## methylated amorphous SiO2 (a model of SiOCH), with 2.8 Si-CH3 and 1.4 OH per nm², reaction OH* + Si(OH)(OtBu)3 → C12H27O4Si* + H2O (Si(OH)(OtBu)3 = tris(tert-butoxy)(hydroxy)silane), 1.45 nm² cell
r2SCAN+rVV10 results
remark: one patch of a glass that a learned potential made; the slab may have a lower form
length of the new Si-O bond in the product: 1.61 Å